Calculated properties

Compound	Space group	Theory	Result
Cs3AsO3S	#11	r2SCAN+rVV10	formation energy per atom -1.75 eV per atom
SrAuF6	#12	r2SCAN meta-GGA	magnitude of ms(Au) with SOC 0.40 μB